compound & space group & functional & remark & energy of mixing from LiSbS2 and LiSbSe2 in the P21/m structure [meV/atom] \\
\hline
LiSbSeS & Pm & PET-OMat-S (machine-learned potential) & doubtful: the cell and its end members may not have kept one structure & 9.041 \\